Calculated properties

With Stillinger-Weber (force field), we obtain for 15R-ZnS (uniaxial [0001] strain of -0.75%) a strain energy of 0.215 meV/atom and a tension-positive uniaxial stress of -0.506 GPa.

With rev-vdW-DF2, we obtain for Sb8S9 (space group R-3m) (-0.8% uniaxial strain along [1-100]) a strain energy of 0.340 meV/atom and a tension-positive uniaxial stress of -0.529 GPa.

With PBEsol, we obtain for LaNiO3 (space group R-3c) (+2.4% uniaxial strain along [1-100], other dimensions held) a strain energy of 4.909 meV/atom and a tension-positive uniaxial stress of 5.962 GPa.

With PET-OMat-S (machine-learned potential), we obtain for rock-salt ZrN (space group Fm-3m) (+2.25% shear strain between [001] and [110]) a strain energy of 1.907 meV/atom and a shear stress component of 2.247 GPa.

Calculations on CrCo7 (space group P4/mmm) (-1.5% biaxial strain in the (001) plane) with MEAM (force field) yield a strain energy of 4.463 meV/atom and a direction-averaged in-plane stress σ_ip (positive for tension) of -4.385 GPa.

Calculations on Ni2CoCuIn2 (space group P3m1) (+3% biaxial strain in (0001), no Poisson relaxation) with PBEsol (remark: doubtful) yield a strain energy of 23.72 meV/atom.

With LDA, we obtain for a 2D sheet of SnSeTe (biaxial in-plane strain ε = +3%) a strain energy of 10.31 meV/atom and a mean in-plane 2D stress (positive = tensile) of 2.780 N/m.

With PET-OMAD-S (machine-learned potential), we obtain for TaN (space group P-62m) (+1.2% shear strain between [1-100] and [11-20]) a strain energy of 0.796 meV/atom and a shear stress component of 1.819 GPa.

Calculations on MnGa2Al6 (space group P-62m) (uniaxially strained by +2% along [0001], zero transverse strain) with mBEEF yield a strain energy of 2.802 meV/atom and a tension-positive uniaxial stress of 1.958 GPa.

With SevenNet-l3i5+D3(BJ) (machine-learned potential), we obtain for YOI (space group R-3m) (-1.2% (0001) biaxial strain) a strain energy of 2.704 meV/atom and a direction-averaged in-plane stress σ_ip (positive for tension) of -1.606 GPa.

With r2SCAN, we obtain for TaMnCoAl (space group F-43m) (+2.4% biaxial strain in (110), no Poisson relaxation) a strain energy of 23.86 meV/atom and a direction-averaged in-plane stress σ_ip (positive for tension) of 11.72 GPa.

Calculations on HfPdFeGa (space group I-4m2) ([001], [110] shear strain component = +3.6%) with PET-OMat-S (machine-learned potential) yield a strain energy of 3.979 meV/atom and a shear stress component of 2.322 GPa.

Calculations on In4GaP3As2 (space group Imm2) (+1% (001) biaxial strain) with PBEsol yield a strain energy of 1.336 meV/atom and a direction-averaged in-plane stress σ_ip (positive for tension) of 0.861 GPa.

With PET-OMat-S (machine-learned potential), we obtain for V3Mn4Si (space group R-3m) (uniaxial [1-100] strain of -2%) a strain energy of 4.565 meV/atom and a tension-positive uniaxial stress of -6.354 GPa.

Calculations on Co4PtNi3 (space group C2/m) (-2.25% biaxial strain in (100), no Poisson relaxation) with PBEsol (remark: doubtful) yield a strain energy of 24.26 meV/atom.

Calculations on cubic perovskite SrVO3 (uniaxial [110] strain of +1%) with CHGNet 0.3.0 (machine-learned potential) yield a strain energy of 0.333 meV/atom and a tension-positive uniaxial stress of 0.688 GPa.

With PBEsol, we obtain for BaBi2Al2O7 (space group R32) (-3% uniaxial strain along [0001], other dimensions held) a strain energy of 4.689 meV/atom and a tension-positive uniaxial stress of -2.558 GPa.

Calculations on Tl2VSCl5 (space group I4mm) (+2% biaxial strain in the (001) plane) with r2SCAN yield a strain energy of 1.199 meV/atom and a direction-averaged in-plane stress σ_ip (positive for tension) of 0.428 GPa.

Calculations on Cs2CuAuCl2Br4 (space group I4/mmm) (uniaxially strained by -3% along [100], zero transverse strain) with PBEsol yield a strain energy of 3.168 meV/atom and a tension-positive uniaxial stress of -1.117 GPa.

Calculations on C6H8N10O10 (space group P-1) (+0.8% (010) biaxial strain) with r2SCAN+D3(BJ) yield a strain energy of 0.145 meV/atom and a direction-averaged in-plane stress σ_ip (positive for tension) of 0.319 GPa.

With PET-OMat-S (machine-learned potential), we obtain for Ni3Au4 (space group I4/mmm) (uniaxial [100] strain of +2.4%) a strain energy of 0.825 meV/atom and a tension-positive uniaxial stress of 0.643 GPa.

Calculations on ZnInAsSe (space group R3m) (+4.5% biaxial strain in the (0001) plane, other dimensions held) with WC yield a strain energy of 38.58 meV/atom and a direction-averaged in-plane stress σ_ip (positive for tension) of 5.053 GPa.

Calculations on rock-salt NiO (+1.6% biaxial strain in (001), no Poisson relaxation) with PBEsol (remark: not the ground state; doubtful) yield a strain energy of 5.234 meV/atom and a direction-averaged in-plane stress σ_ip (positive for tension) of 6.006 GPa.

With MACE-MPA-0 (machine-learned potential), we obtain for RhSnTe (space group P21/c) (-3% (010) biaxial strain) a strain energy of 20.18 meV/atom and a direction-averaged in-plane stress σ_ip (positive for tension) of -4.905 GPa.